{"compound": "ZrSn4S4Se6", "space_group": "P3m1", "method": "PET-OMat-S+D3(BJ) (machine-learned potential)", "lowest Γ-point phonon frequency excluding acoustic modes (imaginary reported as negative) [1/cm]": 13.42}
{"compound": "HfWS2Se2", "space_group": "P-3m1", "method": "rVV10", "compression modulus [GPa]": 42}
{"compound": "LiPt3", "space_group": "Pm-3m", "method": "PET-OMat-S (machine-learned potential)", "compression modulus [GPa]": 191}
{"compound": "Cu2SnSiP4", "space_group": "Ama2", "method": "DFT (PBEsol)", "E_f [eV per atom]": -0.07}
{"compound": "RbMgAgTe2", "space_group": "I-4m2", "method": "hybrid DFT (HSE06)", "computed VBM–CBM gap [eV]": 2.30}
{"compound": "Pd7Ag", "space_group": "Fm-3m", "method": "GFN1-xTB (tight binding)", "arithmetic mean of the Voigt and Reuss shear moduli [GPa]": 16.00, "Young's modulus (Voigt–Reuss–Hill average) [GPa]": 46.29, "elastic stiffness c11 [GPa]": 150.7, "elastic stiffness c12 [GPa]": 141.0, "elastic stiffness c44 [GPa]": 33.58, "Hill-averaged Poisson ratio": 0.447}
{"compound": "ZrTi2PdNi3P4", "space_group": "Pm", "method": "CHGNet 0.3.0 (machine-learned potential)", "average volume per atom [Å³/atom]": 14.4}
{"compound": "ZrTiPt2Pd4", "space_group": "P4/mmm", "method": "DFT (r2SCAN)", "computed VBM–CBM gap [eV]": 0.00}
{"compound": "VTa2TiN4", "space_group": "P3m1", "method": "TM", "remark": "doubtful: it includes the strain energy of another functional's geometry", "E_f [eV per atom]": -1.23}
{"compound": "CuInSn6", "space_group": "R-3", "system": "-1.2% uniaxial strain along [1-100]", "method": "DFT-LDA", "average volume per atom [Å³/atom]": 24.7}
{"compound": "Ta2TiMoSi4", "space_group": "Pmm2", "system": "-1% uniaxial strain along [010]", "method": "DFT-LDA", "density of states within about 0.2 eV of the Fermi energy [states/eV per atom]": 0.421, "strain energy E_s [meV per atom]": 0.837, "σ_uniaxial (tensile > 0) [GPa]": -2.179}
{"compound": "LaOs2Ge2", "space_group": "I4/mmm", "system": "on the lattice of PuOs2Ge2", "method": "DFT (PBEsol)", "density of states within about 0.2 eV of the Fermi energy [states/eV per atom]": 0.524}
{"compound": "Y2HfO5", "space_group": "Cmcm", "system": "+2.4% biaxial strain in the (001) plane, other dimensions held", "method": "PBE0@PBE", "computed direct gap E_g,dir [eV]": 6.545}
{"compound": "HfPt4Se7Te3", "space_group": "P3m1", "method": "r²SCAN+rVV10", "E_f [eV per atom]": -0.64}
{"compound": "Ti2Co3Al", "space_group": "P4/mmm", "system": "-1.5% biaxial strain in the (001) plane", "method": "DFT (PBEsol)", "average volume per atom [Å³/atom]": 12.1}
{"compound": "CdZnGeSe4", "space_group": "I-4", "method": "TASK", "computed direct gap E_g,dir [eV]": 2.062}